DFT results

Crystal & Symmetry & Method & net magnetic moment μ [μ_B/atom] \\
\hline
Rb$_2$TiF$_5$ & P4/mmm & DFT-PBEsol & 0.12 \\